Simulation summary

| Crystal | System | Method | Remark | Result |
|---|---|---|---|---|
| interstitial H near the interface of orthorhombic Hf0.5Zr0.5O2(100) on amorphous SiO2 | 6.2 Å into the orthorhombic Hf0.5Zr0.5O2 from interface 2, bonded to 1 O at charge +1, bonded to 1 Hf + 1 Zr at charge -1 | HISS | one site in one model; a metastable level in HSE06; the H stays a proton, with its electrons on the stack's own atoms; its depth differs with its charge; the same calculation in HSE06 missed its lab check | defect charge transition energy (+1/0) above the valence band edge of orthorhombic Hf0.5Zr0.5O2 6.07 eV |
| O vacancy with 2 N in place of 2 O beside it near the interface of orthorhombic Hf0.5Zr0.5O2(100) on amorphous Al2O3 | 0.7 Å from interface 1 on the amorphous Al2O3 side | TASK | one site in one model; the same calculation in HSE06 missed its lab check | defect charge transition energy (+2/0) above the valence band edge of orthorhombic Hf0.5Zr0.5O2 1.78 eV; defect charge transition energy (0/-1) above the valence band edge of orthorhombic Hf0.5Zr0.5O2 5.01 eV |